the dissociation of adsorbed MoCl4 into adsorbed MoCl3 and Cl on NH-precovered Mo(110) (10.7 NH per nm²) (periodic surface cell of 1.12 square nanometres) was studied in harmonic transition-state theory on RPBE//rev-vdW-DF2 (remark: an adsorbed state may be short-lived; may be too fast, as any rise to the separated fragments isn't counted), where its log10 of the forward rate constant in s⁻¹ at 200 °C equals 12.2, its log10 of the forward rate constant in s⁻¹ at 300 °C equals 12.3 and its log10 of the forward rate constant in s⁻¹ at 400 °C equals 12.3.
Zn at the Mo(110)/bcc Ta(110) coincidence interface (0.63 nm² of interface per solute atom, supercell with 9:8 surface cells, rotation angle 19.5°, in-plane strains in Ta of 1.1% and 1.1%) was studied in GGA-PBEsol (remark: the same calculation in r2SCAN missed its lab check; an idealized interface, with no sites tried inside the Ta; an atom of the conductor has entered the other material), where its Rice-Wang strengthening energy per solute atom (positive = strengthening, negative = embrittling), solute remaining on the Mo surface equals -1.56 eV.
The Fe_i defect in ordered AlSb0.75As0.25 (P-43m) (ordered alloy) was studied in DD-RSH-CAM (remark: a lower state may be missing; a less sure level; this method missed its lab check on levels), where its emission FWHM at 300 K for hole capture in charge state +1 equals 0.21 eV.
A nearest-neighbor Si_Ge–Al_Ge pair in α-quartz germanium oxide (P3121) (charge 0, spin 1/2, about C1 symmetry, nucleus: Ge with 4 O at 1.72 to 1.75 Å, 3.96 Å from the atom with the most spin) was studied in DD-PBE0 on HSE06 geometries (remark: HSE06, which gave the structure, may spread the hole too far), where its nuclear quadrupole coupling constant CQ of ⁷³Ge equals 19.1 MHz and its atomic spin population (Voronoi partitioning) equals -0.001 electrons.
The reaction Si-N + HCl → Si-Cl + H-N of one molecule with one Si-N bond in amorphous Si4O5N2 (at one 1.71 Å bond picked as typical, with the attacked Si bonded to 1 O and 3 N, and the leaving N to 3 Si at angles of 113° and 119° to the bond) was studied in PBE0-D3(BJ) on r2SCAN+rVV10 geometries (remark: a learned potential made the glass), where its calculated zone-centre energy gap of the cell prior to the molecule's arrival equals 6.73 eV and its calculated Γ–Γ gap of the periodic cell at the reactant-complex geometry equals 6.71 eV.
Within HSE06 on r2SCAN geometries, Mg on Si's site at the Si core of the basal 30° Shockley partial in SiC (P63mc) (4H polytype, Burgers vector 1/3⟨1-100⟩, line along ⟨11-20⟩, glide plane (0001), core structure: glide set, with its core atoms paired along the line, one defect per 12.3 Å of line) (remark: not checked against measurements) is found to have a thermodynamically stable defect charge state at the core, midgap Fermi level of 0.00 e, a thermodynamically stable defect charge state in bulk, midgap Fermi level of -2 e, a charge transition level ε(0/-2) at the dislocation core, relative to the bulk VBM of 1.97 eV, a charge transition level ε(+1/0) in the bulk, relative to the VBM of 0.32 eV, a charge transition level ε(0/-1) in the bulk, relative to the VBM of 0.68 eV and a charge transition level ε(-1/-2) in the bulk, relative to the VBM of 1.15 eV.
Within GGA-PBEsol, the band of the O-H stretch of OH bonded to Si (one mode per cell) at the reacting site before the step Ga-O-H* + HfCl4 → Ga-O-HfCl3* + HCl (earlier: GaMe3 binds at O-H and loses Me as CH4, then H2O replaces the grafted group's Me with OH, releasing CH4 (twice)) on α-cristobalite SiO2(101) with 4.9 single silanols per nm² (1.6 nm² cell) (remark: another conformer than in r2SCAN+rVV10) is found to have a bond length averaged over the stretching bonds of 0.978 Å.
Ge on Ga's site next to a vacancy of Ga in wurtzite GaN (P63mc) (net spin 1 μB at charge -1 and 0 μB at charge -2) was studied in DD-r2SCAN (remark: such values missed their lab check), where its vertical emission energy for radiative electron capture at charge state -1 equals 0.83 eV, its vertical defect-to-conduction-band transition energy, initial charge -2 equals 2.13 eV, its vertical emission energy for radiative capture of a hole by the defect in charge state -2 equals 1.56 eV and its vertical hole photoionization energy of the defect in charge state -1 equals 2.86 eV.
Vanadium on the Ga site in beta-gallia (C2/m) (Ga site type: 6 × O at mean 2.00 Å, spin polarization 0 μB at q = +2 and 1 μB at q = +1, metastable minimum used for q = +2) was studied in DD-r2SCAN + one-dimensional multiphonon theory with HSE06 coupling (remark: the host also self-traps holes; other routes probably dominate; the repulsion is overstated; such values missed their lab check badly, and real capture can be far faster), where its direct non-radiative multiphonon capture cross-section for holes at 300 K, defect initially in charge state +1 equals 9.4e-22 cm².
Within RPBE//rev-vdW-DF2, the reaction Al(N(CH3)2)I* → Al(N(CH3)2)* + I* on Al/Cu-terminated η2-CuAl(001) (axes b < c < a) (remark: this method puts whole depositions too far uphill) is found to have a ΔEr (each adsorbed species calculated separately) of 0.22 eV.
The reaction N-H* + N-InMe2* → (N)2InMe* + CH4 (later ligand exchange; following N-H* + InMe3 → N-InMe2* + CH4; the grafted In is bonded to one N and two NH2 of the surface) on β-Si3N4(0001) with 6.0 NH2 and 6.0 NH per nm² (1.50 nm² cell) was studied in r2SCAN+rVV10 (remark: not checked against measurements), where its ΔE_rxn (to separated products) equals -0.20 eV, its ΔE_rxn to the adsorbed products, prior to product desorption equals -0.35 eV and its ΔE_des (gaseous product) equals 0.15 eV.
The As_i defect in ordered Mg0.125Zn0.875Se (F-43m) (ordered alloy, at the chemical-potential limit that minimizes the defect formation energy, μ_As = 0 eV referenced to the element) was studied in r2SCAN with HSE06 band edges (remark: a lower state may be missing; the guest may have taken a host atom's site; an unsure finite-size correction; not checked against measurements), where its formation energy in the +3 charge state with the Fermi level at the valence band maximum equals 1.24 eV.